First-principles data

When the reaction Si-CH3 + CH3OH → Si-OCH3 + CH4 of one molecule with one Si-CH3 bond in amorphous SiCN:H with a hydrogen content of 39 at.% (simulation cell Si36N22C28H54) (at one 1.86 Å bond picked for a low product, with the attacked Si bonded to 1 H, 2 N and 1 C, and the leaving C to 3 H and 1 Si at angles of 105°, 107° and 120° to the bond, with the molecule beside it, before it reacts) is calculated with r2SCAN+rVV10 (remark: the glass is a bond-switching model), the Bader charge of the attacked Si is 2.90 e, the Bader charge of the leaving C is -0.76 e, the Bader charge of the molecule's O is -1.19 e and the Bader charge of the transferred H is 0.61 e.